With PBEsol ΔSCF on r2SCAN+rVV10 geometries, we obtain for a surface Ru atom (bonded to 9 Ru, and to Cl of the adsorbate; level with the adsorbate-free surface's top heavy atom; one of 3 alike) beside reacted SiHCl3 (split into Cl2Si (on Ru), H (on Ru) and Cl (on Ru)) on bare Ru(0001) (coverage 0.99 per nm²) (remark: its lab check passed, but had no case like this; other products may be lower) a Ru 3d5/2 core-level binding energy (CLBE, Fermi-level reference, aligned to one measured peak) of 279.78 eV and a Ru 3d5/2 binding energy shift relative to the substrate peak of -0.22 eV.